Calculated properties

When a-C36Si64 (ρ = 2.618 g/cm³) is calculated with r²SCAN+rVV10 (remark: a learned potential made the glass), the hydrostatic pressure is -5.2 GPa. We ran r²SCAN+rVV10 on a-C53Si47 (ρ = 2.746 g/cm³) (remark: a learned potential made the glass) and found that its hydrostatic pressure is -9.9 GPa. When a-C64Si36 (ρ = 2.043 g/cm³) is calculated with r²SCAN+rVV10 (remark: a learned potential made the glass), the hydrostatic pressure is -3.0 GPa. When a-C0.55H0.45 (ρ = 2.090 g/cm³) is calculated with r²SCAN+rVV10 (remark: a learned potential made the glass; the glass is under strong stress), the hydrostatic pressure is 16.3 GPa.